According to HSE06, Ti3CrC4 in Cmmm (remark: doubtful: it includes the strain energy of another functional's geometry) has a formation energy of -0.66 eV per atom.
At the PBEsol level, TiHgS2 in R-3m shows a formation energy of -1.02 eV per atom.
At the r2SCAN level, GaB2Sb3 in Imm2 shows a formation energy of 0.24 eV per atom.
According to AM05, MgLiCuSiSTe3 in P1 (remark: doubtful: it includes the strain energy of another functional's geometry) has a formation energy of -0.49 eV per atom.
According to HSE06, NiPtF6 in R-3 has a formation energy of -1.86 eV per atom.
At the HSE06 level, CuTe5 in Cmmm (remark: doubtful: it includes the strain energy of another functional's geometry) shows a formation energy of 0.05 eV per atom.
At the r2SCAN+D4 level, C5H10N10S2 in P-1 (remark: doubtful: it includes the strain energy of another functional's geometry) shows a formation energy of 0.17 eV per atom.
At the rMS-RPBEl level, Cs2PbCrCl6 in Fm-3m (in the ferromagnetic phase) (remark: doubtful: it includes the strain energy of another functional's geometry) shows a formation energy of -1.38 eV per atom.
According to r2SCAN, IrAgS4 in P2/m has a formation energy of -0.28 eV per atom.
At the LDA level, Ni2Mn in P-3m1 (remark: not the ground state) shows a formation energy of 0.13 eV per atom.
At the r2SCAN+D3(BJ) level, Zr3Te2Se in C2/m shows a formation energy of -1.15 eV per atom.
According to r2SCAN+D3(BJ), MnIrO4 in P21 (remark: doubtful) has a formation energy of -1.27 eV per atom.
At the mBEEF level, V2Ni in I4/mcm (remark: doubtful: it includes the strain energy of another functional's geometry) shows a formation energy of -0.10 eV per atom.
At the OFR2 level, MgAg5 in P-62m shows a formation energy of -0.09 eV per atom.
At the MACE-MPA-0 (machine-learned potential) level, PbLa2Nb2O9 in I4/mmm shows a formation energy of -2.87 eV per atom.
According to PBEsol, Ta5W4Al in P4/mmm has a formation energy of -0.11 eV per atom.
At the SevenNet-l3i5 (machine-learned potential) level, Sc8AsP5Se2 in Immm shows a formation energy of -1.56 eV per atom.
According to RPA@r2SCAN, WPt2Ni2 in C2/m has a formation energy of -0.21 eV per atom.
At the SevenNet-l3i5 (machine-learned potential) level, Si4CGe3 in P3m1 shows a formation energy of 0.26 eV per atom.
According to HSE06, Ba2Mg6In in P-3m1 has a formation energy of -0.12 eV per atom.
At the HSE06 level, Al2B2P3N in P3m1 (remark: doubtful: it includes the strain energy of another functional's geometry) shows a formation energy of -0.53 eV per atom.
At the WC level, Ba2PtNiO6 in Fm-3m (remark: doubtful: it includes the strain energy of another functional's geometry) shows a formation energy of -1.50 eV per atom.
At the PBEsol level, Ge3Si2C in Cm shows a formation energy of 0.26 eV per atom.
At the PBEsol level, Ni2P in P42/mnm shows a formation energy of -0.12 eV per atom. As measured, Ni2P (hexagonal, P-62m) has a formation enthalpy of -184.9 kJ/mol (298 K).